Within r2SCAN meta-GGA, orthorhombic Sr2IrB10 [Pbam] is found to have an occupation n_5d per Ir atom of 7.7, an Ir 5d-band center vs. E_F (occupied states) of -2.70 eV, an occupation n_2p per B atom of 2.6 and a B 2p-band center vs. E_F (occupied states) of -3.99 eV.
tetragonal YAgIn3 [I4mm] was studied in r2SCAN meta-GGA, where its volume per atom equals 24.3 Å^3/atom.
Within r2SCAN + spin-orbit coupling, trigonal K3NaNp2O9 [P-3m1] is found to have a SOC-corrected r2SCAN band gap of 0.67 eV.
Within r2SCAN meta-GGA, BaCe2MnS5 [I4/mcm] is found to have an effective mass of electrons of 1.10 m₀.
monoclinic Bi2SbS4Cl [C2/m] was studied in r2SCAN+rVV10 shifted to the HSE06 gap, where its b-axis refractive index at 589 nm equals 3.85, its refractive index (589 nm, nearly ⊥ ab plane) equals 3.77 and its refractive index for 589 nm light polarised at an angle of 3° to the a-axis equals 4.47.
trigonal Sr2LaSb2 [P-3m1] was studied in r2SCAN+rVV10, where its DOS at the Fermi level equals 0.44 per eV per atom.
triclinic Na2CeCrF8 [P-1] was studied in HSE06 hybrid DFT, where its theoretical minimum direct energy gap equals 3.53 eV.
Within r2SCAN meta-GGA, tetragonal WNi4Pt4 [I4/mmm] is found to have a Fermi-level DOS including spin-orbit effects of 1.04 per eV per atom and a cohesive energy including spin-orbit coupling of 5.25 eV atom⁻¹.
Within r2SCAN meta-GGA, Y4AgGa12 [Im-3m] is found to have a rigidity modulus of 47.2 GPa, an elastic modulus of 118 GPa, a Poisson's ratio of 0.25, a density ρ of 6.69 g cm⁻³, a bulk modulus −V(∂P/∂V) of 80.3 GPa and an elastic anisotropy (universal index) of 0.10.
triclinic NaScBr3 [P-1] was studied in r2SCAN+rVV10 shifted to the HSE06 gap, where its refractive index extrapolated to infinite wavelength equals 2.29, its electronic dielectric constant equals 5.23, its real part of the complex refractive index at 589 nm equals 2.27, its birefringence in the long-wavelength limit equals 0.706, its optical birefringence at 589 nm equals 1.400 and its threshold energy for direct absorption of 1 per micrometer equals 1.18 eV.
monoclinic La2RhAu2 [C2/m] was studied in r2SCAN meta-GGA, where its rigidity modulus equals 16.6 GPa, its elastic modulus equals 46.4 GPa, its Poisson's ratio equals 0.39, its density ρ equals 10.3 g cm⁻³, its bulk modulus −V(∂P/∂V) equals 70.8 GPa and its elastic anisotropy (universal index) equals 1.7.
triclinic CuPuH2Cl8 [P-1] was studied in r2SCAN+rVV10, where its volume per atom equals 23.2 Å^3/atom.
Within r2SCAN+rVV10, CsLiPu2Se4 [Cmcm] is found to have a m_e* along a of 5.3 m₀ and a c-axis electron effective mass of 29 m₀.
Within r2SCAN+rVV10, monoclinic Ca2GaSbP [P2_1/m] is found to have a ħω_p (intraband, unscreened) of 2.12 eV, a smallest principal Drude plasma energy ħω_p of 1.49 eV, a lowest bulk plasmon energy of 13.53 eV, a percentage of solar radiation absorbed by an opaque slab of 66 %, a visible light transmission (VLT) through a 10 nm film of 42 % and a spectral extent of optical hyperbolicity of 0.04 eV.
Within r2SCAN meta-GGA, tetragonal Mo2Co [I4/mcm] is found to have a worst-axis ρ_0λ of 12.7 ×10⁻¹⁶ Ω m².
Within r2SCAN meta-GGA, tetragonal Ti2MnRh [P4/mmm] is found to have an ε_1 at 633 nm of 11 and an ε_2 at 633 nm of 28.